First-principles data

r2SCAN+rVV10 gives orthorhombic Al1 Ca1 Rb1 Te3 in #63 a shortest Al–Te bond length of 2.58 Å, a shortest Ca–Te bond length of 3.16 Å and a shortest Rb–Te bond length of 3.69 Å.